At the DD-PBE0 on HSE06 geometries level, Sn on Ga's site next to a vacancy of Ga in zinc-blende GaAs (F-43m) (charge -1, spin 1/2, about C1 symmetry, nucleus: As with 4 Ga at 2.45 to 2.48 Å, 4.07 Å from the atom with the most spin, the lower in isotropic coupling's size of 2 such) (remark: probably depends on the cell's size; sensitive to the k-mesh; rough, as it's sensitive to the k-mesh) shows a quadrupole coupling eQVzz/h of ⁷⁵As of 8.35 MHz.